First-principles data

| Formula | Space group | System | Method | Result |
|---|---|---|---|---|
| Cd4 S3 Te1 | No. 221 | - | PET-OMat-S (machine-learned potential) | bulk modulus B 61 GPa |
| AlBPN | I212121 | - | PBEsol | volumetric mass density 3.078 g/cm3; mean nearest-neighbour distance 1.802 Å; a 4.057 Å; lattice parameter b 4.714 Å; lattice parameter c 9.340 Å; average distance from N to its 4 nearest neighbors 1.762 Å |
| marcasite-type ruthenium diphosphide | No. 58 | neutral ruthenium-site vacancy, supercell of 24 atoms, under phosphorus-rich conditions | PBEsol | E<sub>f</sub> 2.35 eV |
| InAlPAs | R3m | (11-20) surface, 12.2 Å film | PBE+D3(BJ) | electron affinity 3.96 eV |